| Crystal | Symmetry | Method | Shortest I–neighbor distance in the first coordination shell [Å] | d$_{max}$ from I to its first coordination shell [Å] |
|---|---|---|---|---|
| monoclinic bismuth selenoiodide | No. 11 | r2SCAN+D3(BJ) | 3.244 | 3.319 |